DFT results

- free-standing fluorite (Fm-3m) CeO2(111) slab with 6 cation layers, p(1×2), clean surfaces, 2 substitutional Y at Ce sites with 1 O vacancy per 102 Å² cell, dopants in the surface cation layer: r2SCAN on r2SCAN+rVV10 geometries (remark: not checked against measurements) solution energy (taking up bixbyite Y2O3 and giving off fluorite CeO2) 0.322 eV per Y, E_vac offset change vs. undoped film (dopant-side face − far face) -0.31 eV
- freestanding ZrO2 membrane with (100) faces and 6 cation layers, derived from the polar oIII polymorph (Pca2_1), polar axis c, 1×2 cell, bare, doped with 1 Y for Zr and 1 interstitial H per 51 Å² cell, dopants in the middle layers: LDA on r2SCAN+rVV10 geometries (remark: not checked against measurements; the doped film is only metastable) solution energy, taking up bixbyite Y2O3 and H2O and giving off monoclinic ZrO2 -0.100 eV per Y, size of the change in the vacuum-level discontinuity caused by doping 0.34 eV
- a free-standing (111) film of 6 cation layers cut from polar orthorhombic (Pca21) HfO2, polar axis c, 1×2 cell, with 2 × (OH⁻ added on the positive face and H⁺ added on the negative face), doped with 2 Y for Hf and 1 O vacancy per 90 Å² cell, dopants in the outermost cation layer at the polarization's positive face: r2SCAN+rVV10 (remark: not checked against measurements) solution energy with chemical potentials set by bixbyite-type Y2O3 and m-HfO2 -1.128 eV per Y
- free-standing wurtzite (P6_3mc) AlN(0001) slab with 7 cation layers, p(2×2), +P face capped with 3 OH⁻ and −P face with 3 H⁺, 1 Y on Al sites per 33 Å², dopants in the central layers: r2SCAN on r2SCAN+rVV10 geometries (remark: not checked against measurements) solution energy (taking up rock-salt YN and giving off wurtzite AlN) 2.679 eV per Y